Formula	Symmetry	Functional	net spin moment [μB/atom]
Hf4TaBC4	No. 87	r2SCAN	0.00